Simulation summary

| formula | space group | system | method | QTAIM charge of V in the ground-state configuration [e] | magnetic moment of V in the lowest-energy state [Bohr magnetons] | defect relaxation volume in the ground state [Å³] | minimum V-N distance in the ground state [Å] |
|---|---|---|---|---|---|---|---|
| TaN | P-6m2, no. 187 | interstitial vanadium diffusion | r2SCAN meta-GGA | 0.36 | 0 | 18.6 | 1.70 |